When the (100) surface of In5P3As2 (space group C2) (4.7 Å film) is calculated with GGA-PBEsol, the surface energy γ is 0.9 J m-2. We ran SevenNet-l3i5 (machine-learned potential) on HgS₃Sn₂ (space group No. 139) (remark: without LO-TO splitting) and found that its ω_max(Γ) is 223 1/cm. We ran r²SCAN on the (010) surface of MnPt5Ni6 (space group Cmmm) (11.2 Å film) and found that its mean density of states in a window of roughly ±0.2 eV centred on EF is 1.012 states/eV per atom, its spin polarisation near the Fermi level is -61.24 % and its highest spin moment of any atom is 3.846 Bohr magnetons. When As₂CoO₆(112̄0) surface (space group No. 162) (4.8 Å thick film) is calculated with HSE (remark: not the ground state), the VBM depth below vacuum is 8.6 eV. When a neutral Au vacancy (next to 6 Ba and 1 Pt) in Ba6PtAu2Zn (space group R3) (30-atom cell, from the pure elements) is calculated with PET-OMat-S (machine-learned potential), the formation enthalpy is 1.3 eV. When VW4Si10 (space group Fmmm) is calculated with PET-OMat-S (machine-learned potential), the lowest q = 0 optical phonon frequency ν_opt (minus sign if imaginary) is 85.73 1/cm. We ran TASK on a (010) slab of Cl₃Li₂Tl (around 8 Å in thickness, indices relative to the ordered structure's axes, outermost Tl exchanged for In) and found that its VBM depth below vacuum is 6.6 eV. We ran r²SCAN on neutral V_Hg (site 1 of 4) in CdHg₂Te₃ (space group No. 156) (36-site supercell) and found that its average outward displacement of the defect's nearest neighbors is -0.230 Å and its maximum change in position of a host atom is 0.313 Å.